DFT results

Calculations on BaLa4 [I4/mmm, no. 139] with PET-OMat-S (machine-learned potential) yield a lowest zone-centre optic mode frequency (negative when imaginary) of 36.19 cm-1.
With PBEsol, we obtain for ordered GaP0.8As0.2 [I-4m2, no. 119] a lowest zone-centre optic mode frequency (negative when imaginary) of 67.12 cm-1, a mean electronic dielectric constant ε∞ of 11.18 and a directionally averaged long-wavelength refractive index of 3.343.
With PET-OMat-S (machine-learned potential), we obtain for Ru5Ni2 [R-3m, no. 166] a lowest zone-centre optic mode frequency (negative when imaginary) of 57.94 cm-1.
With PBEsol, we obtain for TiNbMoCo [Imm2] a lowest zone-centre optic mode frequency (negative when imaginary) of 139.6 cm-1.
Calculations on TiWMoAl [F-43m, no. 216] with PBEsol yield a lowest zone-centre optic mode frequency (negative when imaginary) of 127.1 cm-1.
With SevenNet-0 (machine-learned potential), we obtain for Sr6N2OF3 [C2/m, no. 12] a lowest zone-centre optic mode frequency (negative when imaginary) of 89.96 cm-1.
With PET-OMAD-S (machine-learned potential), we obtain for HfZr2CN2 [I4/mmm, no. 139] a lowest zone-centre optic mode frequency (negative when imaginary) of 150.0 cm-1.
With PBEsol, we obtain for PtPd2Cu [Cmcm, no. 63] a lowest zone-centre optic mode frequency (negative when imaginary) of 78.61 cm-1.
With MACE-MPA-0 (machine-learned potential), we obtain for Ta2Mo2CN [P-3m1, no. 164] a lowest zone-centre optic mode frequency (negative when imaginary) of 37.69 cm-1.
Calculations on ordered K0.5Na0.5CdSb [P-3m1, no. 164] with PBEsol yield a lowest zone-centre optic mode frequency (negative when imaginary) of 42.79 cm-1.
Calculations on MgPd3Cu2 [P-3m1, no. 164] with PET-MAD-S 1.6 (machine-learned potential) yield a lowest zone-centre optic mode frequency (negative when imaginary) of 93.33 cm-1.
Calculations on In8TeS2Se5 [Pm] with rVV10 yield a lowest zone-centre optic mode frequency (negative when imaginary) of 31.30 cm-1.
Calculations on CoCu3In6 [P3m1, no. 156] with MACE-MPA-0 (machine-learned potential) yield a lowest zone-centre optic mode frequency (negative when imaginary) of 44.77 cm-1.
Calculations on Sr3Au2Sn [P4/mmm, no. 123] with r²SCAN yield a lowest zone-centre optic mode frequency (negative when imaginary) of 43.37 cm-1.
With PBEsol, we obtain for Li3BrI2 [Imm2, no. 44] a lowest zone-centre optic mode frequency (negative when imaginary) of 38.80 cm-1.
Calculations on NaIn2I3 [Immm, no. 71] with LDA yield a lowest zone-centre optic mode frequency (negative when imaginary) of 12.90 cm-1.
With PBEsol, we obtain for Ca6NiAs2 [P-62m, no. 189] a lowest zone-centre optic mode frequency (negative when imaginary) of 81.03 cm-1.
Calculations on Ti3S [Cmcm] with PET-MAD-S 1.6 (machine-learned potential) yield a lowest zone-centre optic mode frequency (negative when imaginary) of 145.5 cm-1.
Calculations on Mg3PdAl3Ge2 [P-62m, no. 189] with PET-OMat-S (machine-learned potential) yield a lowest zone-centre optic mode frequency (negative when imaginary) of 113.6 cm-1.
Calculations on ordered PbS0.25Se0.5Te0.25 [R3m, no. 160] with PET-OMat-S (machine-learned potential) yield a lowest zone-centre optic mode frequency (negative when imaginary) of 17.89 cm-1.
Calculations on Sc6Si2C [Fm-3m, no. 225] with PET-MAD-S 1.6 (machine-learned potential) yield a lowest zone-centre optic mode frequency (negative when imaginary) of 80.59 cm-1.
Calculations on Ag3Al7 [C2/m, no. 12] with EAM (force field) yield a lowest zone-centre optic mode frequency (negative when imaginary) of 64.57 cm-1.
With PBEsol, we obtain for Y6CuSe3S2 [C2/m, no. 12] a lowest zone-centre optic mode frequency (negative when imaginary) of 93.52 cm-1.
Calculations on YPtNi [P-62m, no. 189] with PET-OMat-S (machine-learned potential) yield a lowest zone-centre optic mode frequency (negative when imaginary) of 75.79 cm-1.
Calculations on RbScO2 [I-42d, no. 122] with SevenNet-0 (machine-learned potential) yield a lowest zone-centre optic mode frequency (negative when imaginary) of 65.65 cm-1.
Calculations on Ba5Mg4Ga [P4/mmm, no. 123] with PBEsol yield a lowest zone-centre optic mode frequency (negative when imaginary) of 33.23 cm-1.
With rigid-ion Morse (force field), we obtain for Sr2SiO4 [P2_1/m, no. 11] a lowest zone-centre optic mode frequency (negative when imaginary) of 43.71 cm-1.
With PBEsol, we obtain for PtNi2Cu3 [R-3m, no. 166] a lowest zone-centre optic mode frequency (negative when imaginary) of 78.17 cm-1.
Calculations on Sc6MnAs2 [P-62m, no. 189] with PET-OMat-S (machine-learned potential) yield a lowest zone-centre optic mode frequency (negative when imaginary) of 116.3 cm-1.
With PET-OMat-S (machine-learned potential), we obtain for Co3CuAl2 [P4mm, no. 99] a lowest zone-centre optic mode frequency (negative when imaginary) of 137.2 cm-1.
Calculations on Mo5Ir4Rh [P4/mmm, no. 123] with PBEsol yield a lowest zone-centre optic mode frequency (negative when imaginary) of 59.71 cm-1.
Calculations on VFe4Pt5 [P4/mmm, no. 123] with PBEsol yield a lowest zone-centre optic mode frequency (negative when imaginary) of 47.21 cm-1.